Simulation summary

crystal, space group, method, result
hexagonal Sc2Pd12Ge7, "P-6, hexagonal", r2SCAN, ω_p 2.32 eV; root-mean-square Fermi velocity 3.39 ×10⁵ m/s; electrical resistivity times electron MFP 32.7 ×10⁻¹⁶ Ω m²; smallest principal plasma frequency 2.16 eV; maximum plasma frequency 2.61 eV; ρλ product along the best axis 28.3 ×10⁻¹⁶ Ω m²
tetragonal ScNi2As2, "P4/nmm, tetragonal", r2SCAN, ω_p 2.93 eV; root-mean-square Fermi velocity 2.99 ×10⁵ m/s; electrical resistivity times electron MFP 19.1 ×10⁻¹⁶ Ω m²; smallest principal plasma frequency 2.17 eV; maximum plasma frequency 3.24 eV; ρλ product along the best axis 15.2 ×10⁻¹⁶ Ω m²
CaSc2Zn9, R-3m, r2SCAN, nearest-neighbour Zn–Zn distance 2.57 Å; closest Sc–Zn contact distance 2.97 Å; closest Ca–Zn contact distance 3.05 Å
orthorhombic barium tritelluride, "Pmm2, orthorhombic", r²SCAN+rVV10, wavelength of the reflectance dip 560 nm; minimum reflectance of the dip 23 %
monoclinic Mg3ZnIn, "C2/m, monoclinic", r2SCAN, nearest-neighbour Zn–Zn distance 2.58 Å; closest Mg–Zn contact distance 2.77 Å; closest Mg–In contact distance 3.03 Å
monoclinic titanium(III) sulfide, "P2_1/m, monoclinic", r2SCAN, closest Ti–S contact distance 2.39 Å
orthorhombic Cu13Al3, "Amm2, orthorhombic", r2SCAN, mean atomic volume 12.0 Å³ per atom
TaNiRuZn, I-4m2, r2SCAN, average Ta Bader charge 1.30 e; average Ni Bader charge -0.46 e; average Ru Bader charge -0.96 e; average Zn Bader charge 0.13 e